Zn2LaInSi (I4mm, No. 107) by GGA-PBEsol -> formation energy per atom -0.39 eV per atom
Mg2Zn3CdS2Se4 (P1, No. 1) by r2SCAN+SOC (remark: doubtful: it includes the strain energy of another functional's geometry) -> formation energy per atom -1.08 eV per atom
CaAg5Si (P4/mmm) by SevenNet-l3i5 (machine-learned potential) -> formation energy per atom -0.02 eV per atom
V6WO12 (R-3, No. 148) by DFT-LDA (remark: doubtful: it includes the strain energy of another functional's geometry) -> formation energy per atom -2.65 eV per atom
Hg3ZnS3Te (R3m, No. 160) by r2SCAN+D3(BJ)-ATM -> formation energy per atom -0.37 eV per atom
Ba2GaNbO6 (Fm-3m) by GGA-PBEsol -> formation energy per atom -2.82 eV per atom
Pb7Si (P-43m, No. 215) by DFT-LDA (remark: doubtful: it includes the strain energy of another functional's geometry) -> formation energy per atom 0.35 eV per atom
CoIrNi2Cu8 (I4/mmm) by r2SCAN+rVV10 -> formation energy per atom 0.06 eV per atom
HfTaW4C4 (P2/m) by HSE06 hybrid DFT -> formation energy per atom -0.33 eV per atom
Sr2CuO2Cl (R-3m) by optB88-vdW -> formation energy per atom -2.60 eV per atom
MoSn3S7Se (P3m1, No. 156) by DFT-LDA (remark: doubtful: it includes the strain energy of another functional's geometry) -> formation energy per atom -0.48 eV per atom
MgAuZn2 (I4/mmm, No. 139) by PET-MAD-S 1.6 (machine-learned potential) -> formation energy per atom -0.28 eV per atom
Sc2ZnO4 (R3m, No. 160) by r2SCAN meta-GGA -> formation energy per atom -3.12 eV per atom
SrCaMg4P2As2 (Cm) by GGA-PBEsol -> formation energy per atom -0.96 eV per atom
In2Ge2O7 (P21/c) by MACE-MPA-0+D3(BJ) (machine-learned potential) -> formation energy per atom -1.84 eV per atom
ScZrN (P-6m2, No. 187) by TPSS (remark: doubtful: it includes the strain energy of another functional's geometry) -> formation energy per atom -1.31 eV per atom
BaCuGaSi2 (I-4m2, No. 119) by LAK (remark: doubtful: it includes the strain energy of another functional's geometry) -> formation energy per atom -0.22 eV per atom
Zr2WN (P63/mmc, No. 194) by GGA-PBEsol -> formation energy per atom -0.70 eV per atom
Ba2Mg2TeSe3 (Pm) by SevenNet-l3i5 (machine-learned potential) -> formation energy per atom -1.46 eV per atom
Cu4Hg2SiGeS8 (Pm, No. 6) by r2SCAN meta-GGA -> formation energy per atom -0.45 eV per atom
TeSeO6 (Pnn2) by r2SCAN+D3(BJ) (remark: doubtful: it includes the strain energy of another functional's geometry) -> formation energy per atom -0.62 eV per atom
Ag2YGaSe4 (I-4, No. 82) by HSE06 hybrid DFT -> formation energy per atom -0.91 eV per atom
Ga2AlAsSb2 (P3m1) by TM (remark: doubtful: the cell isn't fully relaxed) -> formation energy per atom -0.12 eV per atom
In2STeSe (Cc) by GGA-PBEsol -> formation energy per atom -0.41 eV per atom